Computed values

Compound & Symmetry & Theory & Result \\
\hline
Al₃LiAs₂Te₂ & P4̄m2 & the study of doping limits (r2SCAN, against HSE06's band edges) & EF − EV at the p-type doping limit 0.20 eV; CBM energy minus n-type Fermi-level pinning energy 0.33 eV \\
La₂O₄ & C2/m & r2SCAN+rVV10 & volume 15.3 A^3/atom \\
Sn₂Hf₅(112̄0) surface & R3̄m & r2SCAN & r²SCAN adsorption energy E_ads of molecularly adsorbed CH₄ -0.17 eV \\
ordered Ge₀.₅Si₀.₅S₂ & P2₁/c & r2SCAN+rVV10 & calculated energy gap 2.88 eV \\
Ni₂ZrSrAs₂ & P6₃/mmc & r2SCAN & ρ 6.66 g/cm3; formation energy with respect to competing phases -11 meV atom⁻¹; cohesive energy of the solid 4.70 eV atom⁻¹; DOS(EF) 0.34 per eV per atom \\
Mg₇SiN₆ & Ibam & r2SCAN & ρ 2.96 g/cm3; formation energy with respect to competing phases 83 meV atom⁻¹; cohesive energy of the solid 4.21 eV atom⁻¹ \\
Nb₂NaO₄ & Pbcm & r2SCAN & volume 12.9 A^3/atom \\
AlLiGeS₄(110) surface & I4̄ & r2SCAN+rVV10 & valence band maximum below the vacuum level 6.82 eV \\
Cs₂Te & Pnma & r2SCAN+rVV10 & volume 48.6 A^3/atom \\
SnLa₃N₂ & C2/m & HSE06 & volume 26.6 A^3/atom \\
In₂TeSe₂ & I4₁md & DD-RSH-CAM with spin-orbit coupling & calculated energy gap 2.65 eV \\
WNbLiO₆ & P4̄2₁m & r2SCAN & ρ 6.20 g/cm3; formation energy with respect to competing phases 4 meV atom⁻¹; cohesive energy of the solid 6.25 eV atom⁻¹ \\